Calculated properties

[GGA-PBE] CsTlClBr (space group P4mm, No. 99): wavenumber of the lowest-lying optical phonon at the Brillouin zone centre (negative if imaginary) = 22.07 1/cm, average electronic part of the relative permittivity = 3.186